Simulation summary

Calculations on triclinic Ni2CoTi3(PO4)6 [P1] with r2SCAN+U shifted to the HSE06 gap yield a long-wavelength index of refraction of 1.86, a high-frequency dielectric constant of 3.45, an index of refraction n for 589 nm light of 1.92, a long-wavelength Δn of 0.026, a refractive-index anisotropy at 589 nm of 0.033 and an absorption threshold for vertical transitions at α = 1 μm⁻¹ of 2.64 eV. Calculations on Y4Pd3Sn [Pmm2] with r²SCAN (remark: metallic, and in good metals electrons carry most of the heat) yield a bulk-to-shear modulus ratio of 3.70, a longitudinal elastic wave velocity (vl) of 4.00 km/s, a shear wave velocity of 1.78 km/s, an average acoustic velocity of 2.01 km/s, a Debye temperature of 208 K and a lower limit of lattice thermal conductivity of 0.51 W/m·K. Calculations on monoclinic Ca2Fe9O13 [C2/m] with r2SCAN+U yield a ⟨q_Bader⟩(Ca) of 1.57 e, a ⟨q_Bader⟩(Fe) of 1.63 e and a ⟨q_Bader⟩(O) of -1.37 e. Calculations on LaRh2Bi2 [P4/nmm] with r²SCAN yield a magnetic moment per atom of 0.10 μB per atom. With r2SCAN+U, we obtain for monoclinic KCe3Br8 [C2/m] a ΔE_hull of 51 meV atom⁻¹ and a density ρ of 3.69 g/cm3. With r²SCAN, we obtain for monoclinic La2YZrP4 [P2/m] an occupied P 3p band center relative to the Fermi level of -2.75 eV. With r2SCAN+rVV10, we obtain for rhombohedral MgIn12Bi6 [R-3m] an occupied Bi 6p band center relative to the Fermi level of -2.64 eV. Calculations on orthorhombic CaAgGe2 [Pnma] with r²SCAN yield an interband ε2 averaged over 800–2500 nm of 18. Calculations on C20H20F6O4PS12 [P-1] with r2SCAN+rVV10 yield an absorptive part of the interband relative permittivity at 0.5 eV of 0.02, an absorptive part of the interband relative permittivity at 0.75 eV of 0.00, an absorptive part of the interband relative permittivity at 1 eV of 0.00, an absorptive part of the interband relative permittivity at 1.25 eV of 0.93, an absorptive part of the interband relative permittivity at 1.5 eV of 0.60 and an absorptive part of the interband relative permittivity at 2 eV of 0.15. Calculations on tetragonal CaZn6Al [P4/mmm] with r²SCAN yield an absorptive part of the interband relative permittivity at 3 eV of 13 and an absorptive part of the interband relative permittivity at 5 eV of 3.3. With r²SCAN, we obtain for Ba4SrAl5Sn [P-6m2] a shortest Al–Al distance of 2.71 angstrom, a nearest-neighbour bond length d(Ba–Al) of 3.47 angstrom and a nearest-neighbour bond length d(Sr–Sn) of 3.47 angstrom. With r2SCAN shifted to the HSE06 gap, we obtain for orthorhombic Cs2TiSnO4 [Pmmn] an absorption threshold for vertical transitions at α = 1 μm⁻¹ of 3.89 eV, a calculated offset of the absorption onset above the band gap of 0.09 eV, an absorption threshold for vertical transitions at α = 10 μm⁻¹ of 4.17 eV, a coefficient of direct absorption for 589 nm light of 0.00 per μm and a limiting efficiency of a 0.5-micrometre-thick solar cell based on the direct absorption spectrum of 0.1 %. Calculations on monoclinic Li3NpBr8 [C2/m] with HSE yield a calculated bandgap energy of 0.95 eV. With r2SCAN+rVV10, we obtain for B1 RbI a nearest-neighbour bond length d(Rb–I) of 3.65 angstrom. With r2SCAN+rVV10, we obtain for Y8InS4 [I4/m] a nearest-neighbour bond length d(Y–S) of 2.69 angstrom and a nearest-neighbour bond length d(Y–In) of 3.32 angstrom. Calculations on rhombohedral PbBi2NiO6 [R3] with r2SCAN+U yield a lead electric field gradient (Vzz) of 11.8 ×10²¹ V/m², an EFG asymmetry parameter η at the Pb site of 0.01, a nickel electric field gradient (Vzz) of 0.082 ×10²¹ V/m², an EFG asymmetry parameter η at the Ni site of 0.80, a Ni NQCC (absolute value) of 0.320 MHz and a highest-frequency Ni NQR line of 0.176 MHz.